DFT results

Compound & Case & Theory & Remark & Result \\
\hline
zinc oxide & V_{Zn}-Ga_{Zn}, charge 0, spin 1/2, about C1 symmetry, nucleus: O with 4 Zn at 1.96 to 1.99 Å, 3.01 Å from the atom with the most spin, the higher in isotropic coupling's size of 2 such & HSE06 & - & ¹⁷O isotropic hyperfine coupling constant -4.27 MHz; uniaxial hyperfine constant b of the oxygen-17 nucleus (A∥ = a + 2b) -5.76 MHz; ¹⁷O quadrupolar coupling constant CQ -0.54 MHz; quadrupolar asymmetry parameter ηQ 0.51; spin density integrated over the atom's Voronoi cell 0.031 electrons; net s-electron spin within the atom's projector augmented-wave sphere 0.001 electrons \\
Ga-doped wurtzite Al0.67Sc0.33N with Ga on 25% of cation sites & zero stress, single Al20Sc16Ga12N48 SQS, monodomain state & HSE06 & the same calculation in r2SCAN+rVV10 missed its lab check & piezoelectric coefficient d33 17.1 pm/V; piezoelectric coefficient d31 -6.3 pm/V; piezoelectric coefficient d15 -2.6 pm/V; d33,f of a substrate-clamped film along the c axis 9.72 pm/V \\
(101)-oriented α-cristobalite SiO2 with a single-silanol surface concentration of 4.9 × 10¹⁴ cm⁻² & O atom (bonded to C and Hf; one of 4 alike) of intact adsorbed Hf(OEt)4, coverage = 0.61/nm2 & r2SCAN ΔSCF on r2SCAN+rVV10 geometries & not checked against measurements; at best metastable, as a reacted form is lower & core-level O 1s binding-energy shift (relative to O bonded to C and Hf in gaseous Hf(OEt)4) 0.02 eV; initial-state part of the O 1s shift (relative to O bonded to C and Hf in gaseous Hf(OEt)4) 0.59 eV; final-state (screening) part of the O 1s shift (relative to O bonded to C and Hf in gaseous Hf(OEt)4) -0.57 eV \\
P42/nmc tetragonal Hf0.5Zr0.5O2:(Ta,N), Ta on 6.25% of cation sites, N on 3.12% of anion sites & unstressed, disorder represented by a single Hf15Zr15Ta2O62N2 quasirandom cell & HSE06 on r2SCAN+rVV10 geometries & not checked against measurements & top of the occupied states relative to that of the polar Pca2_1 phase, anion-aligned -0.14 eV; conduction band minimum relative to that of the polar Pca21 phase (aligned at the anions) 0.20 eV \\
p(2×2) asymmetric-dimer reconstruction of clean Si(100) & Cl atom (bonded to Si; Cl-Si 2.26 Å) of intact adsorbed Si2Cl6, coverage = 0.85/nm2 & PBEsol ΔSCF on r2SCAN+rVV10 geometries & its lab check passed, but had no case like this; at best metastable, as a reacted form is lower & Cl 2p3/2 core-level binding energy (CLBE, from the surface's pre-adsorption vacuum level, aligned to one measured peak) 203.12 eV \\
gas-phase dissociation SnCl4(thf)⁺ (in loosely held pieces) → SnCl3(thf) + Cl⁺ & thf: tetrahydrofuran & ωB97M-V//ωB97X-D3(BJ) & not checked against measurements & 0 K dissociation energy 7.00 eV \\
the reaction HCl* + O* → OH* + Cl* on W(110) & - & optB88-vdW//rev-vdW-DF2 & not checked against measurements & energy change of the surface reaction, each species adsorbed on its own -1.05 eV \\
the aqueous oxidation of the Si-Si bond of SiH2-SiH2 in the ring SiH2(SiH2)3 (a cluster model of amorphous silicon) by peracetic acid & 3 further explicit waters, etchant at 1 mol/L, multistep oxidation & ωB97M-V/C-PCM//B3LYP-D4 & this method missed its lab check & maximum Gibbs energy rise from the reactants or any minimum to a later transition state at 25 °C 105.1 kJ mol⁻¹; log10 of the pseudo-first-order Eyring rate constant per bond in s⁻¹ at 25 °C and 1 mol/L etchant -5.6 \\